DFT results

Ge2MnMo [P2_1, monoclinic], -1% equibiaxial strain in (001); DFT (LDA); net magnetization: 0.55 Bohr magnetons per atom
Co5Ge3Ni2Si [P-6m2, hexagonal], under 6 GPa pressure; DFT-PBE; net magnetization: 0.20 Bohr magnetons per atom
gadolinium phosphide [Fm-3m, cubic]; r²SCAN+D3(BJ); net magnetization: 3.50 Bohr magnetons per atom
Cr3Hf9PW [P6_3/mmc, hexagonal]; DFT-PBE; net magnetization: 0.00 Bohr magnetons per atom
Lu2MnS4 thiospinel, uniaxially strained by +0.5% along [110]; DFT-PBEsol; net magnetization: 0.71 Bohr magnetons per atom
Co6MoNb [P-6m2, hexagonal], -2.25% uniaxial deformation along [0001], cell otherwise fixed; LDA (VWN) (remark: doubtful); net magnetization: 0.00 Bohr magnetons per atom
PS3Ti [R-3, rhombohedral], -1% equibiaxial strain in (0001); PBE+D3(BJ); net magnetization: 0.13 Bohr magnetons per atom
CoCu [Cmmm, orthorhombic], under 5 GPa pressure; DFT (r2SCAN); net magnetization: 0.87 Bohr magnetons per atom